DFT results

orthorhombic Zr$_6$Ag$_3$AlIn$_2$ in Cmmm, orthorhombic by PET-MAD-S 1.6 (machine-learned potential) => formation enthalpy -0.21 eV atom⁻¹
orthorhombic La$_2$SSe$_2$ in Immm, orthorhombic by GGA-PBEsol => formation enthalpy -1.97 eV atom⁻¹
RbSrMgIn in F-43m by GGA-PBEsol => formation enthalpy 0.06 eV atom⁻¹
Mg2ZnCdO4 in I-4 by SCAN+rVV10 => formation enthalpy -2.19 eV atom⁻¹
Cu2CdGeS2Se2 in C2 by r²SCAN+rVV10+SOC => formation enthalpy -0.48 eV atom⁻¹
orthorhombic BaCaSn in Pnma, orthorhombic by PET-MAD-S 1.6 (machine-learned potential) => formation enthalpy -0.84 eV atom⁻¹
tetragonal Ru$_2$CuZn in P4mm, tetragonal by r²SCAN+rVV10 => formation enthalpy 0.00 eV atom⁻¹
trigonal NaInS$_2$ in P3m1, trigonal by LDA => formation enthalpy -0.93 eV atom⁻¹
monoclinic Ca$_3$YAu$_4$Li$_4$ in Cm, monoclinic by r²SCAN => formation enthalpy -0.56 eV atom⁻¹
tetragonal Y$_3$Li$_2$Ag in P4/mmm, tetragonal by GGA-PBEsol => formation enthalpy -0.02 eV atom⁻¹
triclinic LiAgPbSnS$_2$Se$_2$ in P1, triclinic by WC (remark: doubtful: it includes the strain energy of another functional's geometry) => formation enthalpy -0.51 eV atom⁻¹
orthorhombic Pb$_5$Se$_3$Te$_2$ in Immm, orthorhombic by r²SCAN+rVV10 (remark: doubtful: it includes the strain energy of another functional's geometry) => formation enthalpy -0.60 eV atom⁻¹
hexagonal RuPt in P$\bar{6}$m2, hexagonal by LDA+SOC => formation enthalpy 0.13 eV atom⁻¹
TiPt5P in P4/mmm by vdW-DF-C09 => formation enthalpy -0.67 eV atom⁻¹
cubic TaMo in Fd$\bar{3}$m, cubic by RPA@r²SCAN => formation enthalpy -0.10 eV atom⁻¹
tetragonal ZrPt$_5$Sb in P4/mmm, tetragonal by mBEEF => formation enthalpy -0.84 eV atom⁻¹
Ba3SiS4O in R3m by LDA => formation enthalpy -2.18 eV atom⁻¹
tetragonal Pt$_3$Cd in P4/mmm, tetragonal by r²SCAN => formation enthalpy -0.17 eV atom⁻¹
tetragonal SrAg$_2$GaSn in I4mm, tetragonal by AM05 => formation enthalpy -0.35 eV atom⁻¹
monoclinic Ba$_4$Tl$_3$InAs$_4$ in Cm, monoclinic by rev-vdW-DF2 (remark: doubtful: it includes the strain energy of another functional's geometry) => formation enthalpy -0.74 eV atom⁻¹
tetragonal MgAg$_2$GeSe$_4$ in I$\bar{4}$, tetragonal by LDA => formation enthalpy -0.39 eV atom⁻¹
hexagonal YZrAl$_6$ in P$\bar{6}$m2, hexagonal by r²SCAN => formation enthalpy -0.45 eV atom⁻¹
monoclinic Pb$_2$Ti$_3$O$_8$ in C2/m, monoclinic by HSE06 => formation enthalpy -2.57 eV atom⁻¹
hexagonal W$_3$MoN$_4$ in P$\bar{6}$m2, hexagonal by PET-OMAD-S (machine-learned potential) => formation enthalpy -0.36 eV atom⁻¹
CdPtAgAu5 in Immm by PET-OMAD-S (machine-learned potential) => formation enthalpy -0.06 eV atom⁻¹
orthorhombic VGe$_2$ in Fddd, orthorhombic by r²SCAN => formation enthalpy -0.09 eV atom⁻¹
cubic CuRh$_3$Al$_4$ in Im$\bar{3}$m, cubic by GGA-PBEsol => formation enthalpy -0.86 eV atom⁻¹
triclinic AsPO$_2$F$_6$ in P$\bar{1}$, triclinic by HSE06+D3(BJ) => formation enthalpy -2.28 eV atom⁻¹
cubic Hf$_3$Sb in Pm$\bar{3}$n, cubic by OFR2 => formation enthalpy -0.28 eV atom⁻¹
cubic ScNi$_4$Ag in F$\bar{4}$3m, cubic by OFR2 => formation enthalpy -0.31 eV atom⁻¹
tetragonal SnHg$_4$Se$_4$Te in I$\bar{4}$m2, tetragonal by GGA-PBEsol => formation enthalpy -0.16 eV atom⁻¹
monoclinic MgMn$_3$OTe$_3$ in C2, monoclinic by HSE06 (remark: doubtful: it includes the strain energy of another functional's geometry) => formation enthalpy -0.81 eV atom⁻¹